{"compound": "MoTe2", "space_group": "Cmce", "method": "r²SCAN+rVV10", "calculated 1L band gap [eV]": 1.17, "calculated monolayer bandgap with SOC [eV]": 1.03}
{"compound": "(110) xenotime YbPO4 surface", "system": "top layer 2 O, then YbP", "method": "DFT-r2SCAN", "surface energy [J m⁻²]": 1.1}
{"compound": "(101) YNi2Ge2 surface", "space_group": "I4/mmm", "system": "top layer half a plane of Y, then Ni", "method": "DFT-r2SCAN", "vacuum work function [eV]": 3.5}
{"compound": "BiTaO4", "space_group": "Pnna", "system": "Bi interstitial (Bi_i)", "method": "r²SCAN with HSE06 band edges", "remark": "further charges may be stable", "zero-phonon transition energy for hole capture by the q = +1 defect [eV]": 2.86, "Franck–Condon shift for hole capture at charge +1 [eV]": 0.74, "PL peak position for radiative hole capture by the +1 charge state [eV]": 2.12, "luminescence band width at 300 K for capture of a hole by the defect with charge +1 [eV]": 0.52}
{"compound": "(001) AgGaGeSe4 surface", "space_group": "I-4", "system": "top layer Ge, then 2 Se and, on the other side, top layer 2 Se, then AgGa", "method": "r²SCAN+rVV10", "mean surface energy γ [J m⁻²]": 0.64, "occupied surface-state energy relative to the VBM [eV]": 0.11, "lowest empty surface level below the bottom of the conduction band [eV]": 0.29, "average of the principal surface stresses (mean of both faces, tension positive) [N/m]": 1.0}
{"compound": "(011) TiAsSe surface", "space_group": "Immm", "system": "top layer Se, then As", "method": "DFT-r2SCAN", "surface energy [J m⁻²]": 0.5}
{"compound": "InGa2N3", "space_group": "Cmc21", "system": "Mg substituting for Ga (Mg_Ga)", "method": "r²SCAN with HSE06 band edges", "remark": "further charges may be stable", "unpaired electron number in the q = 0 state": 1, "unpaired electron number in the q = -1 state": 0.00}
{"compound": "CuAu-ordered CuInS2", "space_group": "P-4m2", "system": "Mg on In's site", "method": "r²SCAN with HSE06 band edges", "charge-state transition level (0/−1) referenced to the VBM [eV]": 0.06, "charge-state transition level (0/−1) under the CBM [eV]": 1.06}
{"compound": "beta-Sb2O3", "system": "Sb interstitial (Sb_i)", "method": "r²SCAN with HSE06 band edges", "charge-state transition level (+3/+1) referenced to the VBM [eV]": 1.95, "charge-state transition level (+3/+1) under the CBM [eV]": 1.25, "charge-state transition level (+1/−3) referenced to the VBM [eV]": 2.09, "charge-state transition level (+1/−3) under the CBM [eV]": 1.10}
{"compound": "Zn2GeAs3", "space_group": "Cc", "system": "(13-1) surface, ending in 3 As over Zn2Ge", "method": "DFT-r2SCAN", "vacuum work function [eV]": 5.2}
{"compound": "Mg2HfO4", "space_group": "C2/m", "system": "O interstitial (O_i), in the growth that favours it most", "method": "r²SCAN with HSE06 band edges", "defect formation energy at mid-gap [eV]": 1.68}
{"compound": "As2Te0.333Se2.667", "space_group": "C2/m", "system": "random mixed crystal", "method": "DFT-HSE06", "calculated fundamental gap including spin–orbit effects [eV]": 0.98, "calculated direct gap Eg^dir [eV]": 1.08, "calculated band gap bowing parameter [eV]": 0.39}
{"compound": "Sc3RhSi3", "space_group": "Pnma", "system": "neutral Sc vacancy, site 4c at 0.1 0.25 0.42, Sc-rich", "method": "DFT-r2SCAN", "E_f [eV]": 3.2}
{"compound": "HfVF6", "space_group": "C2/m", "system": "(11-1) surface, ending in half a plane of F over F, HfVF2, F, 2 F and F", "method": "r²SCAN+U", "surface energy [J m⁻²]": 0.5}
{"compound": "Sc2O3", "space_group": "Ia-3", "system": "Sb migration by the interstitial mechanism, bixbyite, charge +5", "method": "DFT-r2SCAN", "remark": "r2SCAN's barrier changed by +0.54 eV from the smaller supercell to the larger, so it may not be converged in the cell's size", "3D migration barrier [eV]": 3.21}
{"compound": "YHf2N3", "space_group": "P-3m1", "system": "(0001) surface, ending in half a plane of Y over N", "method": "DFT-r2SCAN", "surface relaxation Δz of the outer Y atoms (relative to the slab center, outward positive) [angstrom]": -0.14}
{"compound": "(21-30) hexagonal perovskite RbNiCl3 surface", "system": "top layer Cl, then Cl, Rb and Cl, from the bulk band edges", "method": "DFT-HSE06", "E_vac − E_CBM [eV]": 3.2}
{"compound": "TmOI", "space_group": "P4/nmm", "system": "I interstitial (I_i), in the growth that favours it most", "method": "r²SCAN+rVV10 with HSE06 band edges", "remark": "further charges may be stable", "defect formation energy at the valence band maximum (q = +1) [eV]": 1.44, "defect formation energy at the valence band maximum (q = 0) [eV]": 4.27, "defect formation energy at the valence band maximum (q = -1) [eV]": 6.96}
{"compound": "Mg2GeSiN4", "space_group": "Pmn21", "system": "Mg monovacancy (V_Mg), in the growth that favours it most", "method": "r²SCAN with HSE06 band edges", "defect formation energy at the valence band maximum (q = +4) [eV]": 4.85, "defect formation energy at the valence band maximum (q = +3) [eV]": 5.33, "defect formation energy at the valence band maximum (q = +2) [eV]": 5.34, "defect formation energy at the valence band maximum (q = -1) [eV]": 6.76, "defect formation energy at the valence band maximum (q = -2) [eV]": 8.85}
{"compound": "wurtzite CdTe", "space_group": "P63mc", "system": "(10-10) surface, ending in CdTe over CdTe, from the bulk band edges", "method": "DFT-HSE06", "E_vac − E_CBM [eV]": 4.2, "experimental value": "CdTe (F-43m): electron affinity = 4.28 eV (p-type)"}
{"compound": "BN", "space_group": "F-43m", "system": "C on N's site next to Mg on B's site", "method": "DFT-HSE06", "binding energy (isolated defects minus complex) for C_N• + Mg_B× -> (C_N–Mg_B)• [eV]": 1.52, "binding energy (isolated defects minus complex) for C_N× + Mg_B× -> (C_N–Mg_B)× [eV]": 1.79, "binding energy (isolated defects minus complex) for C_N× + Mg_B′ -> (C_N–Mg_B)′ [eV]": 0.77, "binding energy (isolated defects minus complex) for C_N′ + Mg_B′ -> (C_N–Mg_B)′′ [eV]": -2.32}
{"compound": "(001) Y5Ge2O12 surface", "space_group": "C2/m", "system": "top layer 2 O, then Y", "method": "DFT-r2SCAN", "vacuum work function [eV]": 5.9}
{"compound": "Ag2CdSiTeSe3", "space_group": "Cm", "system": "Si monovacancy (V_Si), in the growth that favours it most", "method": "r²SCAN+rVV10 with HSE06 band edges", "defect formation energy at mid-gap [eV]": 1.84}
{"compound": "GaPSeS3", "space_group": "P1", "system": "S interstitial (S_i)", "method": "DFT-HSE06", "charge-state transition level (+2/0) referenced to the VBM [eV]": 0.47, "charge-state transition level (+2/0) under the CBM [eV]": 2.66}
{"compound": "4H-SiC", "system": "B-F pair (B_C–F_C)", "method": "DFT-r2SCAN", "relative energy of the most stable configuration found at 4.35 Å separation (q = +2, closest pair set to zero) [eV]": 0.55, "relative energy of the most stable configuration found at 4.36 Å separation (q = +2, closest pair set to zero) [eV]": 0.53}
{"compound": "γ′-Fe4N", "space_group": "Pm-3m", "system": "(100) surface, ending in 2 Fe over Fe2N and, on the other side, ending in Fe2N over 2 Fe", "method": "DFT-r2SCAN", "mean surface energy γ [J m⁻²]": 1.90, "average of the principal surface stresses (mean of both faces, tension positive) [N/m]": 1.0}
{"compound": "BiSbOS2", "space_group": "P4/nmm", "method": "DFT-HSE06", "calculated 1L band gap [eV]": 0.67}
{"compound": "chalcopyrite Ga0.5Al0.5P", "system": "P-on-Al antisite defect (P_Al), in the growth that favours it most", "method": "r²SCAN with HSE06 band edges", "defect formation energy at the valence band maximum (q = +2) [eV]": -0.59, "defect formation energy at the valence band maximum (q = +1) [eV]": 0.52, "defect formation energy at the valence band maximum (q = 0) [eV]": 2.03, "defect formation energy at the valence band maximum (q = -1) [eV]": 4.08, "defect formation energy at the valence band maximum (q = -2) [eV]": 6.60}
{"compound": "(101) LaRu2P2 surface", "space_group": "I4/mmm", "system": "top layer P, then Ru", "method": "DFT-r2SCAN", "surface relaxation Δz of the outer P atoms (relative to the slab center, outward positive) [angstrom]": 0.00}
{"compound": "Ho2Cu(SO4)2(TeO3)2", "space_group": "P-1", "system": "(001) surface, ending in Ho over O, from the bulk band edges", "method": "DFT-HSE06", "remark": "4f levels left out", "ionization potential [eV]": 8.2}
{"compound": "LiMg2RuH7", "space_group": "P63/mmc", "system": "Li interstitial (Li_i)", "method": "r²SCAN with HSE06 band edges", "luminescence band width at 300 K for capture of a hole by the defect with charge 0 [eV]": 0.52}
{"compound": "Sc2Te3", "space_group": "Fddd", "system": "Sb substituting for Te (Sb_Te), site 32h at 0.12 0.37 0.54", "method": "DFT-HSE06", "charge-state transition level (0/−1) referenced to the VBM [eV]": 0.00, "charge-state transition level (0/−1) under the CBM [eV]": 0.61}